| Compound | Symmetry | System | Functional | Calculated band gap [eV] | experiment |
|---|---|---|---|---|---|
| δ-AuSn | P63/mmc | (10-10) surface, 11.5 Å film | PBE | 0.00 | bulk AuSn (B8_1, P63/mmc): band gap 0 eV (a metal, no gap) |